At the transition-state theory on ωB97M-V//r2SCAN+rVV10 level, the reaction [C4H10O3P]* + Ru(dmbd)(CO)3 → [C4H10O3P]Ru(dmbd)(CO)2* + CO (Ru(dmbd)(CO)3 = tricarbonyl(2,3-dimethylbutadiene)ruthenium) at a full inhibitor layer of butylphosphonic acid (bound by BuPO3H2 + OH* → PC4H10O3* + H2O; 3.4 per nm²) on amorphous SiO2 with 4.1 OH per nm² (1.45 nm² cell, gas at 10 Pa) (remark: not checked against measurements; one patch of a glass that a learned potential made; the slab has a lower form; with estimated vibrations) shows a k_B T² d ln k_des/dT for the gaseous product at 250 °C of 0.22 eV and a log10 k_des (k_des in s⁻¹) for the gaseous product at 250 °C of 11.0.